DFT results

With derived from r2SCAN+rVV10, and from the RPA on the lowest face (on RPBE's orbitals, with r2SCAN+rVV10's relaxation), we obtain for Ba2Bi in I4/mmm a shear modulus × atomic spacing / surface energy (RPA) of 13.4.